How well do first-principles methods describe USbS (P4/nmm)?

### Lattice constant c
| source | value | notes |
|---|---|---|
| expt. | 8.53 Å | ZrSiS type |
| DFT (PBEsol) | 8.225 Å | calculated |

### Lattice constant a
| source | value | notes |
|---|---|---|
| expt. | 3.937 Å | ZrSiS type |
| DFT (PBEsol) | 3.997 Å | calculated |